DFT results

With PBEsol on HSE06 geometries, we obtain for a defect pair of Ge substituting for Si and a vacancy on the O sublattice in low quartz (SiO2) (charge +1, spin 1/2, about C1 symmetry, nucleus: O with 1 Si at 1.61 Å and 1 Ge at 1.75 Å, 1.75 Å from the atom with the most spin, the 3rd highest in isotropic coupling's size of 3 such) (remark: this charge is never the stable one) an isotropic ¹⁷O hyperfine constant A_iso of -35.7 MHz, an axial component of the ¹⁷O hyperfine tensor, (A∥ − A_iso)/2 of -22.3 MHz, a ¹⁷O NQCC of -5.80 MHz and an atomic spin population (Voronoi partitioning) of 0.131 electrons.

With r2SCAN on HSE06 geometries, we obtain for Cu on Hf's site in monoclinic HfO2 [P21/c] (charge -2, spin 1/2, about C1 symmetry, nucleus: O with 1 Cu at 1.93 Å and 2 Hf at 2.01 to 2.08 Å, 1.93 Å from the atom with the most spin) (remark: in a test radical the isotropic part was over 25% off the all-electron value) an isotropic ¹⁷O hyperfine constant A_iso of -50.6 MHz and an axial component of the ¹⁷O hyperfine tensor, (A∥ − A_iso)/2 of -14.6 MHz.